DFT results

At the r²SCAN+rVV10 level, CsNaAg2Cl4 (I222) shows an electron effective mass of 0.63 m_e.